First-principles data

- MoRuAu (Fmm2, #42): HISS density of states within about 0.4 eV of the Fermi energy 0.589 states/eV per atom
- MgYCo$_4$ (F$\bar{4}$3m, #216): PET-OMat-S (machine-learned potential) (remark: without LO-TO splitting) maximum zone-center phonon frequency (no LO-TO splitting) 272 cm^-1
- CuRh$_2$Pt (I$\bar{4}$m2, #119): DFT (LDA) density of states within about 0.2 eV of the Fermi energy 0.973 states/eV per atom, average v$_F$ 2.987 10⁵ m/s
- MoRu5 (P-62m): DFT-PBEsol room-temperature resistivity 14 micro-ohm cm
- AuNCO (Cmcm, #63): rVV10 mean atomic volume 16 Å³/atom
- La$_3$ScO$_6$ (R$\bar{3}$, #148): SG4 mean atomic volume 16 Å³/atom
- Co$_4$As$_3$PSeS$_3$ (R3, #146): DFT-HSE06 D$_{calc}$ 6.472 g/cm^3, mean nearest-neighbour (NN) spacing 2.265 Å, a-axis length 7.850 Å, length of lattice vector c 9.614 Å, average distance between P and its 4 nearest neighbours 2.257 Å, average distance between As and its 4 nearest neighbours 2.331 Å
- Ti$_6$RuTe$_2$ (P$\bar{6}$2m, #189): DFT-PBEsol (remark: without LO-TO splitting) maximum zone-center phonon frequency (no LO-TO splitting) 305 cm^-1
- YB$_2$ (I4/mmm, #139): HSE03 density of states within about 0.2 eV of the Fermi energy 0.486 states/eV per atom, average v$_F$ 5.923 10⁵ m/s
- Au$_3$NbSe$_2$Te$_2$ (Cmm2, #35): DFT-PBEsol (remark: doubtful) direction-averaged optical dielectric constant 10.14, long-wavelength refractive index n$_∞$ averaged over polarisation directions 3.184
- NaGaIn$_2$Cl$_6$ (R$\bar{3}$, #148): DFT-PBEsol lowest optical phonon frequency at Γ (imaginary shown as negative) 43.99 cm^-1, direction-averaged optical dielectric constant 4.032, long-wavelength refractive index n$_∞$ averaged over polarisation directions 2.008, optical birefringence (extraordinary minus ordinary) 0.062
- TaCo$_2$Sb$_2$ (P$\bar{3}$m1, #164): PBEsol+DMFT maximum long-time d-shell magnetic moment in the paramagnetic phase 0.139 μB, largest instantaneous d-shell magnetic moment 1.417 μB, quasi-particle mass in units of the bare band mass 1.181
- BaSr2LaO4 (Cm): SOGGA density of states within about 0.4 eV of the Fermi energy 0.209 states/eV per atom, formation energy referenced to the C2/m phases of Ba$_3$LaO$_4$ and Sr$_3$LaO$_4$ 0.860 meV per atom
- BSi$_2$As (I$\bar{4}$2d, #122), (001) plane strained biaxially by +0.75%: DFT-HSE06 computed direct band gap 0.642 eV, strain energy E$_s$ 1.323 meV per atom, average in-plane stress (tensile positive) 1.759 GPa
- B2 CoSi, ε = +1% along [001], all other strain components zero: PET-OMat-S (machine-learned potential) lowest optical phonon frequency at Γ (imaginary shown as negative) 257.3 cm^-1
- InYAl$_4$ (P$\bar{3}$m1, #164): WC (remark: doubtful: it includes the strain energy of another functional's geometry) formation energy from the elements -0.2 eV/atom
- HfAlSi (Fdd2, #43): PET-OMAD-S (machine-learned potential) shear modulus (VRH average) 29.98 GPa, Young's modulus (Voigt–Reuss–Hill average) 82.97 GPa, polycrystalline Poisson's ratio ν (Hill average) 0.384, longitudinal sound velocity v$_l$ (polycrystalline) 4.550 km s⁻¹, transverse wave speed c$_T$ in a polycrystalline solid 1.976 km s⁻¹, elastic Debye temperature θ$_D$ 259.2 K
- Al$_3$Cu$_2$ (I4/mmm, #139), at 4 gigapascals: MACE-MPA-0 (machine-learned potential) lowest optical phonon frequency at Γ (imaginary shown as negative) 99.24 cm^-1
- CaTlSeBr (R3m): DFT (LDA) formation energy from the elements -1.5 eV/atom
- Ba2GaVO6 (Fm-3m): DFT-PBEsol computed direct band gap 1.604 eV
- W2TiC3 (I4/mmm): DFT-PBEsol lowest optical phonon frequency at Γ (imaginary shown as negative) 101.9 cm^-1
- TaNi$_2$Cu (I$\bar{4}$m2, #119), cell parameters taken from ZrNi$_2$Cu: DFT-r2SCAN ⟨ρλ⟩ (orientational average) 14.11 10⁻¹⁶ Ω m², in-plane ρ$_0$ × λ (⊥ c) 10.74 10⁻¹⁶ Ω m², product of resistivity and electron mean free path along the c direction 37.87 10⁻¹⁶ Ω m²
- Mo3Ag (Pm-3n): MACE-MPA-0 (machine-learned potential) longitudinal sound velocity v$_l$ (polycrystalline) 5.881 km s⁻¹, transverse wave speed c$_T$ in a polycrystalline solid 2.494 km s⁻¹, elastic Debye temperature θ$_D$ 333.3 K
- SnPb$_3$F$_4$Br$_4$ (Cm, #8), +0.8% strain applied along the [010] axis: rVV10 lowest optical phonon frequency at Γ (imaginary shown as negative) 32.65 cm^-1